{"formula": "Re3Tc", "sg": "Pm-3m, no. 221", "xc": "DFT (PBEsol)", "ωln [meV]": 16.1, "London magnetic penetration depth of the defect-free crystal [nm]": 29, "superconducting coherence length in the clean limit [nm]": 48, "Fermi-surface variation of the superconducting energy gap Δ [%]": 55, "λep⟨(ħω)²⟩ [meV²]": 284}